formula, symmetry, case, method, remark, result
gas-phase ion-pair process e⁻ + AsH(OH) → AsH⁺ + OH⁻ + e⁻, -, -, B2GP-PLYP-D3(BJ)//ωB97X-D3(BJ), not checked against measurements, 0 K thermochemical threshold energy 10.99 eV
a (110) superlattice of rutile TiO2 and SiO2, -, "2 and 1 cation planes in turn, stress-free, space group Cmmm, the ideal rutile cell's axes a ≤ b, single domain at 0 K and fixed strain", DFT-LDA, the same calculation in r2SCAN+rVV10 missed its lab check; functionals give different space groups; undoped rutile TiO2 comes out much too soft, "smallest principal static dielectric constant εs,min 33.2; second-largest principal static dielectric constant 59.8; largest principal component of the total (electronic + ionic) static dielectric tensor 205"
zirconium(IV) oxide (ZrO₂), P4₂/nmc, germanium atom occupying a zirconium lattice site (Ge_Zr), DD-RSH-CAM, this charge state isn't settled, "minimum Ge–O interatomic distance in charge state +4 1.79 Å; distance of the Ge atom from the lattice site, charge +4 0.07 Å; minimum Ge–O interatomic distance in charge state +2 1.79 Å; distance of the Ge atom from the lattice site, charge +2 0.06 Å; minimum Ge–O interatomic distance in charge state 0 1.78 Å; distance of the Ge atom from the lattice site, charge 0 0.00 Å"
Co at the Σ7 (213̄0)[0001] symmetric tilt grain boundary in hcp Ru, -, "substituting for Ru, 1.64 solute atoms per nm²", LDA + Landauer transport, the same calculation in r2SCAN missed its lab check on pure metals' clean boundaries; what a magnetic solute adds depends strongly on the functional; the functionals differ on the solute's moment; may not be converged, specific resistance of the spin-up channel 1.12 fΩ m²; spin-down channel area-specific resistance 1.14 fΩ m²
"amorphous SiO₂ with a methylated surface, used as a model of SiOCH, having 2.8 Si-CH₃ and 1.4 OH per square nanometer", -, "reaction O-H* + Ru(EtCp)2 → O-Ru(EtCp)* + EtCpH (Ru(EtCp)2 = bis(ethylcyclopentadienyl)ruthenium) at a full inhibitor layer of pivalic acid (bound by tBuCOOH + OH* → C5H9O2* + H2O; 0.7 per nm²), 1.45 nm² cell, gas at 10 Pa", transition-state theory on optB88-vdW//r²SCAN+rVV10, not checked against measurements; one patch of a glass that a learned potential made; the slab may have a lower form; with estimated vibrations, "log10(net TOF / s⁻¹) at 150 °C, without competing reactions -18.9; log10(net TOF / s⁻¹) at 250 °C, without competing reactions -14.5; log10(net TOF / s⁻¹) at 350 °C, without competing reactions -11.9"
clean Mo(110) single-crystal surface, -, "ordered monolayer of the phosphonic acid C8H19O3P (R-PO(OH)2 → RPO3H* + ½ H2, R = octyl), 3.58 molecules per nm², 1 per cell", optB88-vdW on rev-vdW-DF2 geometries, not checked against measurements, reaction energy per molecule relative to the uncoated surface and gas-phase molecules (negative = favorable) -3.62 eV
wurtzite GaN with 8.33% Sc on the cation sublattice, -, "(0001) film at +3% biaxial strain, one quasi-random Ga44Sc4N48 cell, uniform polarization reversal through the layered hexagonal structure", r²SCAN+rVV10, this method missed its lab check; real films switch at far lower fields, "intrinsic coercive field from max. dE/dP along the path, forward switching 29.8 MV/cm; homogeneous-switching coercive field from the path's steepest slope, backward 29.8 MV/cm"
clean (111) facet of Cu, -, "reaction RuCp2 → C10H9Ru* + H* (by C-H scission; RuCp2 = bis(cyclopentadienyl)ruthenium) at a full inhibitor layer of acetylacetone (enol) (bound by Hacac → C5H7O2* + ½ H2; 2.7 per nm²), 1.48 nm² cell, gas at 10 Pa", transition-state theory on r²SCAN+rVV10, "not checked against measurements; the inhibitors move aside, over an unknown barrier; with estimated vibrations", "Arrhenius activation energy for reaction from the adsorbed state (250 °C) 1.32 eV; log10 A (s⁻¹), reaction from the adsorbed state, 250 °C 12.7; log10(k/s⁻¹) from the adsorbed state at 250 °C 0.0; log kb (base 10, backward reaction, s⁻¹) at 250 °C 5.0; log10 of the reaction probability at 250 °C -11.7"
"ZrO₂:In,Nb (3.12 and 3.12 cat%, respectively) in the monoclinic P21/c phase", -, "stress-free, one quasi-random Zr30InNbO64 cell", HSE06 hybrid DFT, not checked against measurements, "min(apc, bpc, cpc) 5.146 Å; intermediate pseudocubic lattice parameter 5.192 Å; long-axis lattice parameter of the pseudocubic cell 5.324 Å"
tetragonal MoSi₂(112) slab with one atom of its terminating Si plane replaced by Ti, -, -, rev-vdW-DF2, this method missed its lab check on pure metals, "substitutional formation energy E_form (Ti supplied by solid titanium, Si removed to solid silicon) -0.03 eV; segregation energy E_seg with respect to the same type of site at a depth of 4.4 Å (negative if this site is favoured) -0.60 eV"
unsupported 6-cation-layer HfO₂ (100) slab cleaved from the centrosymmetric orthorhombic Pbcn phase, -, "indexed on a 4.9 × 5.7 × 5.2 Å cell, at +1.5% biaxial strain, bare", r²SCAN+rVV10, not checked against measurements, "surface energy σ (mean of both faces, relative to the equally strained crystal) 2.2 J m⁻²; relative energy (unstrained monoclinic P21/c bulk taken as zero) 830.6 meV per cation; bulk energy change from the unstrained monoclinic (P21/c) phase to the parent crystal at the slab's strain 129.5 meV per cation; magnitude of the vacuum-level offset between the two faces 0.00 eV"
one F atom replacing one O atom in amorphous In-Ga-Zn oxide (In:Ga:Zn atomic ratio 2:3:1), -, "at an O site originally bonded to Ga at 1.84 Å, Ga at 1.87 Å, In at 2.07 Å", HISS, a learned potential made the glass; not checked against measurements; one site in one model, reaction energy ΔE for V_O (charge 0) + ½F₂ → filled site (charge +1) with EF at the conduction band minimum (negative if favourable) -3.56 eV; reaction energy ΔE for V_O (charge +2) + ½F₂ → filled site (charge +1) with EF at the conduction band minimum (negative if favourable) -6.08 eV
SiHF₃ on the Si/Ti-terminated (0001) surface of Ti₅Si₃, -, -, rev-vdW-DF2, the program warned about an electronic state, closest F(ads)–Ti(surf) contact 2.08 Å; closest Si(ads)–Ti(surf) contact 2.50 Å; closest H(ads)–Ti(surf) contact 1.83 Å; d_max(F-Si) within the adsorbate 1.76 Å; Si–H bond length in the adsorbate 1.67 Å
"ZnO (wurtzite), Al content 12.5% of cation sites, compensating cation vacancies 6.25% of cation sites", -, "stress-free, one quasi-random Zn39Al6O48 cell", HSE06 hybrid DFT, this method missed its lab check, theoretical band gap (counting any defect levels) 2.5 eV
aqueous-phase reaction between H₂O and SiH(SiH₃)₃ forming SiH(OH)(SiH₃)₂ and SiH₄, -, "undissociated molecules at 1 mol/L in pure water, no explicit solvent", ωB97M-V/SMD//B3LYP-D4, checked against only a few measurements, change in Gibbs energy on reaction at 25 °C -60.4 kJ mol⁻¹; ΔrE (electronic) -42.9 kJ mol⁻¹
a-InGaZnO (In:Ga:Zn = 5:1:3), -, "In atom (bonded to 6 O; 2.38 Å from the defect) at an O vacancy (charge +2; the missing O was bonded to 4 In; nearest metals In at 2.2 Å, In at 2.4 Å, In at 2.4 Å, In at 2.4 Å and Zn at 3.6 Å)", LAK on r²SCAN geometries, "such values missed their lab check, which had only other elements; a learned potential made the glass", ¹¹⁵In quadrupole coupling C_Q (eQV_zz/h) 180 MHz
wurtzite GaN with 33.3% Lu on the cation sublattice, -, "(0001) film at -3% biaxial strain, one quasi-random Ga32Lu16N48 cell", r²SCAN+rVV10, -, mean Bader net atomic charge on gallium 1.64 e; mean Bader net atomic charge on lutetium 1.92 e; mean Bader net atomic charge on nitrogen -1.73 e
As substituting for Si at the Σ5 (210)[001] symmetric tilt grain boundary in diamond-cubic Si, -, "charge 0, one solute atom per 0.99 nm²", DD-PBE0, "not checked against measurements; a carrier is delocalized, so it depends on the cell's size; its electronic state is unsure", "segregation energy at the most stable site, relative to a substitutional site in bulk Si (negative = favorable segregation) -0.10 eV"
amorphous indium-gallium oxide (1:1 In:Ga), -, "O atom (bonded to 2 In and 1 Ga; to 3 In and 1 Ga without the defect; 2.06 Å from the defect) at an O vacancy (charge +2; the missing O was bonded to 1 In and 2 Ga; nearest metals In at 2.1 Å, Ga at 2.2 Å, Ga at 2.3 Å, Ga at 2.7 Å and Ga at 3.2 Å)", HSE06 on r²SCAN geometries, such values missed their lab check; a learned potential made the glass; includes a lasting rearrangement of the glass, ¹⁷O quadrupole coupling constant (C_Q) -3.56 MHz
pseudomorphic aluminum on silver (110), -, -, DFT (PBEsol), the same calculation in r2SCAN+rVV10 missed its lab check on wetting, "layer 1 addition energy per atom, relative to the equilibrium bulk metal (negative: wets) -0.23 eV; layer 2 addition energy per atom, relative to the equilibrium bulk metal 0.03 eV; layer 3 addition energy per atom, relative to the equilibrium bulk metal -0.11 eV; change in surface energy on adding the first monolayer, relative to the bulk metal -0.32 J m⁻²; per-atom atomization energy of the first adsorbed monolayer, to free atoms and the bare substrate 4.04 eV; subsurface burial energy of the first monolayer, per atom (negative if burial is favored) -0.06 eV"
amorphous InGaZnO4, -, "In atom (bonded to 4 O and 1 H; to 5 O without the defect; 2.41 Å from the defect) at an O vacancy holding one H (charge +1; as H on metal; the missing O was bonded to 1 In, 1 Ga and 1 Zn; nearest metals Ga at 1.8 Å, Zn at 2.1 Å, In at 2.4 Å, Zn at 3.0 Å and Ga at 3.5 Å)", LAK on r²SCAN geometries, "such values missed their lab check, which had only other elements; a learned potential made the glass; includes a lasting rearrangement of the glass", ¹¹⁵In quadrupole coupling C_Q (eQV_zz/h) -339 MHz
GaAl7N8, Cm, "W on Al's site, an ordered alloy, on the 4b site with 4 N neighbours at a mean 1.89 Å", HSE06 hybrid DFT, -, "ZPL energy for electron capture by the +2 charge state 3.00 eV; reorganization energy for electron capture by the q = +2 defect 0.76 eV; ⟨ħω⟩ (e⁻ capture, initial q = +2) 93 meV; Huang–Rhys factor (lower bound) for electron capture in the +2 charge state 8.1; classical NMP barrier (e⁻ capture, initial charge state +2) 1.67 eV; luminescence peak if a centre of charge +2 captures an electron radiatively 2.25 eV"
reaction Ir(MeCp)(chd)* + O* → Ir(chd)* + cyclo[C(CH3)(O)CHCHCHCH]* on Ir(211), -, "chd: 1,3-cyclohexadiene", optB88-vdW//rev-vdW-DF2, "the same calculation in rev-vdW-DF2 missed its lab check; the saddle is only one stage's, and another may be higher; a much lower path may exist; DFT didn't follow the whole path", transition-state energy relative to the separately adsorbed reactants 3.62 eV
Ti₂AlC MAX phase, P6₃/mmc, -, r²SCAN + Boltzmann transport, this method missed its lab check, "ρa(295 K), phonon-limited 8.23 μΩ·cm; c-axis phonon-limited resistivity at 295 K 32.1 μΩ·cm; orientationally averaged phonon-limited resistivity at 295 K 10.9 μΩ·cm"
surface-bound P atom on Al-terminated Al₃Ti(110), -, -, rev-vdW-DF2, this method missed its lab check, formation energy ΔEf with respect to gaseous PH₃ and H₂ -0.99 eV
Σ59 (553)[1-10] symmetric tilt grain boundary in CsCl-type NiAl, -, -, RPBE, not checked against measurements, ideal work of separation 2.60 J m⁻²
monocation [AlCl₂(H₂O)₄]⁺ in water solution, -, "octahedral, singlet", ωB97M-V/SMD//B3LYP-D4 with no outer waters, a structure keeps a stray imaginary mode, IAO charge on Al 1.24 e; mean IAO partial charge on the Cl ligands -0.54 e; average H2O ligand charge (IAO) 0.21 e; IAO charge on the most positive H 0.451 e
gas-phase dissociative electron attachment e⁻ + MoCp2 → MoCp⁻ + Cp, -, -, r²SCAN-D4//ωB97X-D3(BJ), not checked against measurements, 0 K thermochemical threshold energy 4.07 eV
surface reaction CCN* → C2* + N* on the Si-terminated PtSi(011) surface (axes b < a < c), -, -, RPBE//rev-vdW-DF2, not checked against measurements; the surface itself rearranges, reaction energy with each species adsorbed separately 1.96 eV
otherwise H-covered 4H-SiC(0001) with bilayer steps, -, "reaction H2O(g) → OH* + H* (dissociative adsorption; OH goes to the Si atom and H to the C atom) at an atom of a step's edge and a top atom bonded to it (bare C and bare Si), 2.62 nm² cell", transition-state theory on ωB97M-V//r²SCAN+rVV10, r2SCAN+rVV10 missed its lab check on barriers, log10 of the rate constant in s⁻¹ from the adsorbed state at 1100 °C 11.7; log10 of the rate constant in s⁻¹ from the adsorbed state at 1350 °C 11.9; log10 of the rate constant in s⁻¹ from the adsorbed state at 1600 °C 12.0
cyclo-CH₂CH₂CH₂CH₂CHCH adsorbed on Co(0001), -, -, optB88-vdW//rev-vdW-DF2, the same calculation in rev-vdW-DF2 missed its lab check on binding energies, adsorption free energy in the harmonic approximation at 200 °C and 10 Pa 0.27 eV; adsorption free energy in the harmonic approximation at 300 °C and 10 Pa 0.54 eV; adsorption free energy in the harmonic approximation at 400 °C and 10 Pa 0.81 eV
YF3(010), -, "ligand transfer F* + SiCl2(CH3)2 → Cl* + SiFCl(CH3)2, which hands Cl to a top Y atom (originally bonded to 8 F), 1.66 nm² cell", HSE06-D3(BJ)//r²SCAN+rVV10, not checked against measurements, "ΔE_ads before reaction (negative if bound) -0.64 eV; energy of the separated products relative to the separated reactants -0.37 eV; reaction energy with products still adsorbed, relative to the separated reactants -1.10 eV; energy change on desorption of the gaseous product 0.73 eV"